Calculated properties

Task: estimate the rMS-RPBEl result for In2BP3 (space group Imm2).
Answer: electron effective mass 0.35 electron masses

Q: What does mBJ give for AuBiO4 (space group I-4)?
A: The electron effective mass is 0.81 electron masses.

Q: What does HSEsol give for MgTiTeO6 (space group P312)?
A: The electron effective mass is 0.69 electron masses.

Q: What does mBJ give for Ca2ScNbO6 (space group R-3) (remark: doubtful)?
A: The electron effective mass is 1.13 electron masses.

Q: What does r²SCAN give for HfTiSi2C4 (space group P3m1)?
A: The electron effective mass is 0.61 electron masses.

Task: estimate the r²SCAN result for Rb2TlAsO4 (space group Imm2) (remark: doubtful).
Answer: electron effective mass 0.74 electron masses

Task: estimate the r²SCAN+D3(BJ)-ATM result for AgIrS2 (space group P-3m1).
Answer: electron effective mass 0.28 electron masses

Q: What does r²SCAN+D3(BJ)+SOC give for ScInTe3 (space group P2_1/m)?
A: The electron effective mass is 0.55 electron masses.

Q: What does PBEsol give for Cs2AuCl (space group P4/mmm)?
A: The electron effective mass is 0.34 electron masses.

Task: estimate the PBEsol result for Al4SnO8 (space group C2/m).
Answer: electron effective mass 0.40 electron masses

Task: estimate the SOGGA11 result for Y2SiGeO7 (space group P2_1/m).
Answer: electron effective mass 0.82 electron masses

Q: What does PBEsol give for BaLiN (space group I4mm)?
A: The electron effective mass is 0.25 electron masses.

Q: What does HSE06 give for Mg2HgI6 (space group C2/m)?
A: The electron effective mass is 1.01 electron masses.

Task: estimate the HSE06 result for CaAgSb (space group F-43m).
Answer: electron effective mass 0.37 electron masses

Task: estimate the r²SCAN result for Cs2MgSiS4 (space group I-42m).
Answer: electron effective mass 0.35 electron masses

Q: What does PBEsol give for La3NOSeS (space group Cm)?
A: The electron effective mass is 0.85 electron masses.